We ran HSE06 hybrid DFT on NaIn3Sb2Te2 (P-4m2) and found that its computed minimum direct energy gap is 0.867 eV.
We ran PBEsol+D3(BJ) on Ga2TeSe4 (C2/m) and found that its computed minimum direct energy gap is 1.216 eV.